First-principles data

* Ba₂CdSeO₆ (Fm-3m): PET-OMAD-S (machine-learned potential) bulk modulus 128 GPa
* GeSi6C (P-42m): MS2 theoretical band gap 0.00 eV
* BS (P-3m1): PBEsol on HSE06 bands with spin–orbit coupling electron mobility at 300 K (mean over directions) 169.5 cm²/(V s), electron mobility at 300 K (in the basal plane) 205.2 cm²/(V s), electron mobility at 300 K (along c) 98.08 cm²/(V s), hole mobility at 300 K (mean over directions) 138.7 cm²/(V s), hole mobility at 300 K (in the basal plane) 70.43 cm²/(V s), hole mobility at 300 K (along c) 275.2 cm²/(V s)
* Hf₂TaMoS₄Se₄ (C2/m): r2SCAN+rVV10 (remark: not the ground state) formation energy -1.25 eV/atom
* PbZnS₂ (Pmn2₁): r2SCAN+rVV10 lowest optical phonon at the zone centre (negative if imaginary) 19.19 cm⁻¹
* WTiSiC₃ (P3m1): MACE-MPA-0 (machine-learned potential) shear modulus (Hill average) 61.03 GPa, Young's modulus (Hill average) 164.5 GPa, elastic constant C11 283.3 GPa, elastic constant C12 122.3 GPa, elastic constant C13 119.9 GPa, elastic constant C33 332.3 GPa
* BiSbSTe2 (Cm), +1% uniaxial strain along [010]: rVV10 volume 32.1 Å³/atom
* CoMn (Pm-3m): r2SCAN+SOC magnetic moment 2.03 μB/atom
* NbPd₂ (Immm), biaxially strained by -3% in the (100) plane: DFT-LDA density of states within about 0.2 eV of the Fermi level 0.618 states/eV per atom, mean Fermi velocity 4.834 10⁵ m/s
* TiTaMoAl (F-43m): r²SCAN shear modulus (Hill average) 61.73 GPa, Young's modulus (Hill average) 166.3 GPa, elastic constant C11 228.3 GPa, elastic constant C12 158.3 GPa, elastic constant C44 90.24 GPa, Poisson's ratio (Hill average) 0.347
* HfSnGe₂O₈ (Cmmm): HSE theoretical band gap 3.70 eV
* Zn₂SnO₄ (Imma): r2SCANh theoretical band gap 1.44 eV
* CuCdAs (P63mc): HSE lowest optical phonon at the zone centre (negative if imaginary) 19.72 cm⁻¹
* Co3CuAl4 (P4/mmm): optPBE-vdW formation energy -0.51 eV/atom
* Hf₂B (R-3m): PET-OMAD-S (machine-learned potential) lowest optical phonon at the zone centre (negative if imaginary) 28.47 cm⁻¹
* VWAl (I4mm): GGA-PBEsol resistivity times mean free path, ρλ (mean over directions) 15.05 10⁻¹⁶ Ω m², resistivity times mean free path, ρλ (in the basal plane) 16.85 10⁻¹⁶ Ω m², resistivity times mean free path, ρλ (along c) 12.41 10⁻¹⁶ Ω m², Poisson's ratio (Hill average) 0.288, longitudinal speed of sound in a polycrystal 5.676 km/s, transverse speed of sound in a polycrystal 3.099 km/s
* LiCu₂VSe₂S₂ (P2): DFT-LDA (remark: doubtful) mean electronic relative permittivity 6.595, long-wavelength refractive index (mean over directions) 2.568
* ordered Ta₀.₅Nb₀.₅Pt (C2/m), biaxially strained by +0.8% in the (001) plane: GGA-PBEsol (remark: without LO-TO splitting) highest zone-center phonon 223 cm-1
* SrTa₂S₅O (Cm): r2SCAN+rVV10 theoretical smallest direct gap 1.624 eV
* MgAg₂GeSe₄ (I-4), -0.8% [100] uniaxial strain: r2SCAN+D3(BJ)-ATM volume 25.5 Å³/atom
* WTe₂ (R3m): rev-vdW-DF2 density 9.406 g/cm³, mean distance to the nearest neighbour 2.743 Å, lattice constant a 3.556 Å, lattice constant c 21.24 Å, mean distance from the Te site to its 3 nearest neighbours 2.743 Å [experiment: WTe2 (orthorhombic, Pmn21): density = 9.43 g/cm³ (298 K)]
* MgCd₂Se₃ (P-3m1): PET-OMAD-S (machine-learned potential) (remark: without LO-TO splitting) highest zone-center phonon 251 cm-1
* CsLi₂Sb (R-3m): PBEsol+D3(BJ) theoretical smallest direct gap 0.651 eV
* InAl₆P₇ (Imm2): MACE-MPA-0 (machine-learned potential) volume 21.5 Å³/atom